With BEEF-vdW, we obtain for rhombohedral Al4Hf2NbC6 (R-3m, rhombohedral) a DOS near E_F (about ±0.4 eV) of 0.188 states/eV per atom.

With r²SCAN, we obtain for Br substituting for P (next to 3 Hf and 3 Zr) in HfZr3Sb2P2 (P3m1) (1 in 8) a DOS near E_F (about ±0.4 eV) of 0.294 states/eV per atom.

Calculations on orthorhombic HfZrTiIn (Pmmm, orthorhombic) with vdW-DF-cx yield a DOS near E_F (about ±0.4 eV) of 1.083 states/eV per atom.

With DFT-LDA, we obtain for a neutral In interstitial in RbLi2InCl6 (R-3) (30-atom cell) a total spin moment m_s of the cell of 1 μ_B and a highest spin magnetic moment among all atomic sites of 0.398 μ_B.